First-principles data

Crystal; Space group; Functional; 300 K mean free path of conduction electrons [nm]
PtLi3H3; P4/mmm; phonons alone in PBEsol, at 300 K; 29.3
Zn2CsSb2; I4/mmm; phonons alone in PBEsol, at 300 K; 7.1
HfScC2; R-3m; phonons alone in PBEsol, at 300 K; 12.1
Al2La2I; P6_3/mmc; phonons alone in r²SCAN, at 300 K; 9.3
ZrCuGeAs; P4/nmm; phonons alone in PBEsol, at 300 K; 22.5
Al4Ir2RhOs; P4/mmm; phonons alone in PBEsol, at 300 K; 61.8
IrW2N; P-6m2; phonons alone in PBEsol, at 300 K; 5.6
ThBeGe; P63/mmc; phonons alone in PBEsol, at 300 K; 28.2